Simulation summary

formula	space group	method	result
Ba₃Cu₂Pd₇	No. 166	r²SCAN	closest Pd–Cu contact distance 2.59 Å; nearest-neighbour spacing d(Pd–Pd) 2.80 Å; closest Ba–Pd contact distance 3.23 Å; closest Ba–Cu contact distance 3.24 Å
C₆H₄N₄S	No. 60	r2SCAN+rVV10	closest H–N contact distance 1.01 Å; closest C–N contact distance 1.16 Å; nearest-neighbour spacing d(C–C) 1.39 Å; closest C–S contact distance 1.75 Å
CsGdSSe	No. 187	r2SCAN+rVV10	closest Gd–S contact distance 2.81 Å; closest Gd–Se contact distance 2.90 Å; closest Cs–S contact distance 3.48 Å; closest Cs–Se contact distance 3.54 Å
CuGeTb	No. 186	r²SCAN	closest Cu–Ge contact distance 2.43 Å; closest Tb–Cu contact distance 3.00 Å
La₂S₄ScY	No. 10	r²SCAN	closest Sc–S contact distance 2.66 Å; closest Y–S contact distance 2.74 Å; closest La–S contact distance 2.90 Å
Bi₂SiZr₆	No. 189	r²SCAN	closest Zr–Si contact distance 2.69 Å; closest Zr–Bi contact distance 2.99 Å
Ca₄GaP	No. 123	r²SCAN	closest Ca–Ga contact distance 3.07 Å; closest Ca–P contact distance 3.08 Å
La₅Ru₂Sn	No. 140	r²SCAN	closest La–Ru contact distance 2.84 Å; closest La–Sn contact distance 3.46 Å